Simulation summary

crystal & symmetry & system & functional & remark & result \\
\hline
C6Nb5Ta & R32, no. 155 & (0001)-plane biaxial strain: -1% & DFT-LDA & - & electronic density of states near the Fermi level (within about 0.4 eV) 0.422 states/eV per atom \\
C7Si2Ti2W3 & R3m, no. 160 & - & r²SCAN-L & - & electronic density of states near the Fermi level (within about 0.4 eV) 0.400 states/eV per atom \\
HfS6VZr & Cm, no. 8 & without spin polarization & DFT-LDA & - & electronic density of states near the Fermi level (within about 0.4 eV) 0.644 states/eV per atom \\
Fe2MnNi2Pt & P4mm, no. 99 & - & r2SCAN meta-GGA & doubtful & electronic density of states near the Fermi level (within about 0.4 eV) 0.645 states/eV per atom; maximum atom-resolved spin moment 3.894 μ_B \\
Au6Bi3SbSn2 & Amm2, no. 38 & -0.8% [001] uniaxial strain & HSE06 hybrid DFT & - & electronic density of states near the Fermi level (within about 0.4 eV) 0.364 states/eV per atom; strain energy 0.532 meV atom⁻¹; stress along the uniaxial loading direction (positive for tension) -0.758 GPa \\
Al6CoFeRu4 & Amm2, no. 38 & - & v2-sregTM & not the ground state & electronic density of states near the Fermi level (within about 0.4 eV) 0.596 states/eV per atom; spin polarization near E_F -35.09 %; maximum atom-resolved spin moment 1.919 μ_B \\
La2NiSb & Pnma & -2% uniaxial strain along [001] & DFT (PBEsol) & - & electronic density of states near the Fermi level (within about 0.4 eV) 0.815 states/eV per atom; strain energy 1.645 meV atom⁻¹; stress along the uniaxial loading direction (positive for tension) -0.983 GPa \\
Magnéli phase O17Ti9 & - & (010)-plane biaxial strain: -1% & r²SCAN+D3(BJ)-ATM & - & electronic density of states near the Fermi level (within about 0.4 eV) 0.489 states/eV per atom; strain energy 2.411 meV atom⁻¹; average in-plane stress (tensile positive) -3.879 GPa \\